Crystal & Symmetry & Case & Method & Result \\
\hline
orthorhombic ordered InP$_{0.2}$As$_{0.8}$ & Imm2 & +2.25% biaxial strain parallel to (100) & r2SCAN meta-GGA & maximum first-shell P–neighbour separation r$_{max}$ 2.604 Å; (100) out-of-plane strain -1.385 % \\
ZnP2 & Pna21 & at 20 GPa & HSE06 hybrid DFT & maximum first-shell P–neighbour separation r$_{max}$ 2.263 Å; volume strain ε$_{V}$ -16.59 % \\
orthorhombic tantalum phosphide (TaP) & Cmcm & - & r2SCAN meta-GGA & maximum first-shell P–neighbour separation r$_{max}$ 2.811 Å \\
monoclinic P$_{4}$SO$_{6}$ & P2$_{1}$/c & at 3 GPa & r2SCAN+D3(BJ) & maximum first-shell P–neighbour separation r$_{max}$ 1.686 Å; volume strain ε$_{V}$ -14.57 % \\
orthorhombic Ga$_{5}$N$_{2}$P$_{2}$As & Imm2 & uniaxial strain ∥ [010]: -1% & r2SCAN meta-GGA & maximum first-shell P–neighbour separation r$_{max}$ 2.313 Å; strain averaged over the two transverse directions 0.261 % \\
orthorhombic La$_{2}$Pt$_{8}$P & Amm2 & uniaxial strain ∥ [100]: +2.4% & r2SCAN meta-GGA & maximum first-shell P–neighbour separation r$_{max}$ 2.477 Å; strain averaged over the two transverse directions -0.753 % \\
orthorhombic Zn$_{2}$PN$_{3}$ & Cmc2$_{1}$ & uniaxial strain ∥ [100]: -1.2% & HSE06 hybrid DFT & maximum first-shell P–neighbour separation r$_{max}$ 1.713 Å; strain averaged over the two transverse directions 0.297 % \\
monoclinic ordered Al$_{0.25}$In$_{0.5}$Ga$_{0.25}$P$_{0.75}$Sb$_{0.25}$ & Pm & +0.8% biaxial strain parallel to (001) & HSE06 hybrid DFT & maximum first-shell P–neighbour separation r$_{max}$ 2.657 Å; (001) out-of-plane strain -0.417 % \\
monoclinic BaHfAsPO$_{8}$ & Cm & +1.6% biaxial strain parallel to (100) & HSE06 hybrid DFT & maximum first-shell P–neighbour separation r$_{max}$ 1.552 Å; (100) out-of-plane strain -1.200 % \\
triclinic AlGa$_{4}$NP$_{4}$ & P1 & -0.8% biaxial strain parallel to (001) & HSE06 hybrid DFT & maximum first-shell P–neighbour separation r$_{max}$ 2.371 Å; (001) out-of-plane strain 0.584 % \\
orthorhombic CrRuP & Pnma & at 5 GPa & r2SCAN meta-GGA & maximum first-shell P–neighbour separation r$_{max}$ 2.645 Å; volume strain ε$_{V}$ -2.508 % \\
La4Ni4Ge2AsP & Imm2 & - & r2SCAN meta-GGA & maximum first-shell P–neighbour separation r$_{max}$ 2.330 Å \\
monoclinic In$_{3}$Ga$_{4}$P$_{6}$As & Cm & -1.5% biaxial strain parallel to (100) & r2SCAN meta-GGA & maximum first-shell P–neighbour separation r$_{max}$ 2.540 Å; (100) out-of-plane strain 0.977 % \\